crystal & symmetry & functional & formation energy [eV per atom] \\
\hline
CdGa$_4$As$_4$Se & R3m, rhombohedral & MACE-MPA-0 (machine-learned potential) & -0.4 \\